Calculated properties

At the DD-PBE0 on HSE06 geometries level, Sc on Hf's site in HfO2 (Pca21) (charge 0, spin 1/2, about C1 symmetry, nucleus: Hf with 7 O at 2.03 to 2.25 Å, 2.25 Å from the atom with the most spin) (remark: a lower, rearranged state exists; the electron may be partly the host's own) shows a net unpaired spin inside the atomic Voronoi polyhedron of -0.011 electrons.